First-principles data

| Compound | Case | Method | Remark | Reaction energy to the adsorbed products, relative to the separated reactants [eV] |
|---|---|---|---|---|
| bare TiN(100) surface | reaction RuO4 → RuO3* + O* at a full inhibitor layer of diethyl sulfide (bound by Et2S → C2H5S* + C2H5*; 2.2 per nm²), supercell area of 1.78 nm² | r2SCAN+rVV10 | not checked against measurements; other bonds change too | -6.15 |